Simulation summary

compound	case	method	remark	result
AlCV$_{2}$ MAX phase	cell and coordinates from the r²SCAN meta-GGA	LAK	-	product ρλ of resistivity and mean free path (constant mean free path, along a) 8.79 ×10⁻¹⁶ Ω m²; product ρλ of resistivity and mean free path (constant mean free path, along c) 31.4 ×10⁻¹⁶ Ω m²; product ρλ of resistivity and mean free path (constant mean free path, from the conductivity's mean over directions) 11.6 ×10⁻¹⁶ Ω m²
gaseous AlH2(iBu)	name: dihydrido(isobutyl)aluminium	ωB97M-V//ωB97X-D3(BJ)	-	vertical ionization energy 9.66 eV; adiabatic ionization energy 8.64 eV
Si0.5Ge0.5(100)-(2×1), with one H on each dimer atom	etch step (*Ge)(*Si)SiF2 + HF(g) → (*Ge)SiF3 + *SiH (HF breaking the Si-Si back bond; once the site has reacted with 1 HF), at the Si that starts bonded to F at 1.60, F at 1.61, Si at 2.35 and Ge at 2.39 Å, whose 2.35 Å bond breaks, 1.22 nm² cell	r²SCAN+rVV10	one random arrangement of the alloy	zero-point correction to the activation barrier (from the adsorbed state) -0.14 eV; zero-point correction to the transition-state energy (relative to the separated reactants) -0.07 eV; zero-point correction to the adsorption energy before reaction 0.06 eV; zero-point correction to the reaction energy (from the separated reactants to the product) 0.04 eV
HBr on NH$_{2}$/H-terminated Si(100)-(2×1), one of each per dimer, with the NH$_{2}$ groups all on one side of the dimer row	molecular adsorption, coverage 0.85 nm⁻²	HSE06-D3//r²SCAN+rVV10	not checked against measurements; at best metastable, as a reacted form is lower in r2SCAN+rVV10	adsorption energy (negative if bound) -0.32 eV
a-SiO$_{2}$ with 4.1 surface OH sites per nm²	etch step (*O)SiF3 + H2(g) → *OH + SiHF3(g) (H2 breaking the last Si-O back bond; once the site has reacted with 2 HF), Si center with bond distances of 1.56, 1.57 and 1.57 Å to F and 1.60 Å to O before reaction, 1.60 Å bond cleaved, 1.45 nm² simulation cell	HSE06-D3(BJ)//r²SCAN+rVV10 with a ωB97M-V cluster correction	not checked against measurements; one patch of a glass that a learned potential made; one site of one small amorphous model; the surface is metastable, as it has a lower form	adsorption energy before reaction (negative if bound) -0.09 eV; reaction energy (from the separated reactants to the separated products) 1.27 eV; reaction energy (from the separated reactants to the adsorbed products, before desorption) 0.81 eV
surface reaction Al(CH$_{2}$CHCH$_{2}$)I$_{2}$_ads → Al(CH$_{2}$CHCH$_{2}$)I_ads + I_ads on NiAl(110), Al/Ni termination	-	harmonic transition-state theory on RPBE//rev-vdW-DF2	a bond is so stretched that an adsorbate may be little more than its pieces	log10 of the forward rate constant in s⁻¹ (200 °C) 10.7; log10 of the forward rate constant in s⁻¹ (300 °C) 10.9; log10 of the forward rate constant in s⁻¹ (400 °C) 11.1
wurtzite AlN with Sc on 41.7% of the cation sites	(0001) film at +2% biaxial strain, one quasi-random Al28Sc20N48 cell	r²SCAN+rVV10	not checked against measurements	static permittivity perpendicular to c (at fixed strain) 10.07; static permittivity along c (at fixed strain) 17.65
freestanding HfO$_{2}$ membrane with (110) faces and 4 cation layers, derived from the centrosymmetric Pbcn polymorph	3 adsorbed H$_{2}$O per face per 39 Å² surface unit cell, indices based on a 4.9 × 5.7 × 5.2 Å unit cell	PBEsol on r²SCAN+rVV10 geometries	not checked against measurements	energy relative to the bulk monoclinic (P21/c) phase and free H2O at 0 K 24.7 meV per cation; energy of the crystal that it was cut from relative to the bulk monoclinic (P21/c) phase 133.1 meV per cation
non-crystalline In–Ga–Zn oxide with [In]:[Ga]:[Zn] = 2:1:2	metal with the most spin at an O vacancy (charge +1)	LAK on r²SCAN geometries	not checked against measurements; a learned potential made the glass; the isotropic part lacks core polarization; such forms are almost never the stable ones; some sites may ionize in a larger cell; some sites aren't minima in HSE06	isotropic ⁶⁹Ga hyperfine coupling (mean over 12 sites where that is Ga) 1502 MHz; isotropic ⁶⁹Ga hyperfine coupling (lowest of 12 sites where that is Ga) 611 MHz; isotropic ⁶⁹Ga hyperfine coupling (highest of 12 sites where that is Ga) 2907 MHz; scatter (1σ) of the isotropic ⁶⁹Ga hyperfine coupling (over 12 sites where that is Ga) 794 MHz
O_i in a-InGaZnO$_{4}$	site hosting a peroxide (O₂²⁻) unit at defect charge 0, one O lying 2.16 and 2.40 Å from two In, the other 1.86 Å from Ga and 2.24 Å from In, electron chemical potential at the CBM, ½O$_{2}$ reference state	HISS	a learned potential made the glass; not checked against measurements, and a related check on crystals missed; a single hole may be bound too weakly; one site in one model	formation energy (charge -1) -0.27 eV
surface reaction CHCHCHCHCCHC(ads) + O(ads) → CCHCHCHCCHC(ads) + OH(ads) on Ru(10$\bar{1}$1)	-	harmonic transition-state theory on optB88-vdW//rev-vdW-DF2	the same calculation in rev-vdW-DF2 missed its lab check on barriers	log10 of the forward rate constant in s⁻¹ (200 °C, per site at unit coverages) 0.3; log10 of the forward rate constant in s⁻¹ (300 °C, per site at unit coverages) 2.5; log10 of the forward rate constant in s⁻¹ (400 °C, per site at unit coverages) 4.1; log10 of the backward rate constant in s⁻¹ (300 °C, per site at unit coverages) 2.1
cubic CaF$_{2}$	calcium–fluorine divacancy (VCa–VF), most favourable atomic arrangement for each defect charge	DD-r²SCAN	the supercell may bias an open shell's anisotropy; not checked against measurements	lowest principal value of the elastic dipole (positive if it expands the crystal) (charge 0) 0.5 eV; middle principal value of the elastic dipole (positive if it expands the crystal) (charge 0) 4.4 eV; highest principal value of the elastic dipole (positive if it expands the crystal) (charge 0) 5.4 eV